First-principles data

InAgAuNi (I-4m2, No. 119), under an applied pressure of 6 GPa / LDA / density of states within about 0.4 eV of the Fermi level 0.419 states/eV per atom
RhIr3CaSr (R-3m, No. 166) / HSE06 / density of states within about 0.4 eV of the Fermi level 0.540 states/eV per atom
V2SnHf2S10 (P-3m1, No. 164), fixed Hf2SnV2Se10 cell / rVV10 / density of states within about 0.4 eV of the Fermi level 0.440 states/eV per atom / spin polarisation near the Fermi level 84.02 % / largest spin moment on one atom 1.300 μB
AlCuIrZr (P4/nmm, No. 129) / WC / density of states within about 0.4 eV of the Fermi level 0.507 states/eV per atom
OsTlI6 (R-3m) / LDA / density of states within about 0.4 eV of the Fermi level 0.752 states/eV per atom / largest spin moment on one atom 0.703 μB
CrBaS2 (P4/nmm, No. 129), spiral order, spins rotating in 90° steps / LDA / density of states within about 0.4 eV of the Fermi level 0.350 states/eV per atom / largest spin moment on one atom 2.852 μB / energy relative to the parallel start 9.787 meV per Cr atom
Pt3PdLa4Si4 (C2, No. 5), +2% (001) biaxial strain, out-of-plane dimension fixed / r2SCAN / density of states within about 0.4 eV of the Fermi level 0.608 states/eV per atom / energy relative to the unstrained cell 13.36 meV/atom / mean in-plane stress, positive in tension 4.653 GPa
Ga2In3Sc2N7 (I4mm, No. 107), under an applied pressure of 6 GPa / PBEsol / density of states within about 0.4 eV of the Fermi level 0.083 states/eV per atom
SnGa2Co3Ge (C2/c, No. 15), magnetic ordering: ferromagnetic / HSE06 / density of states within about 0.4 eV of the Fermi level 0.197 states/eV per atom / spin polarisation near the Fermi level -0.45 % / largest spin moment on one atom 1.037 μB
MoW2NbS8 (P3m1, No. 156), [1-100] axis strained uniaxially by +2.4% / HSE12 / density of states within about 0.4 eV of the Fermi level 0.158 states/eV per atom
Pd2CeCaAs2 (Pmma, No. 51), -2.4% strain along [001], no Poisson relaxation / r2SCAN / density of states within about 0.4 eV of the Fermi level 0.526 states/eV per atom / spin polarisation near the Fermi level 43.47 % / largest spin moment on one atom 0.727 μB
NiCoCl6 (R-3m, No. 166) / r2SCAN+rVV10 (remark: doubtful: the average over energy may be far from the value at the Fermi level itself, and can even change the other way) / density of states within about 0.4 eV of the Fermi level 0.447 states/eV per atom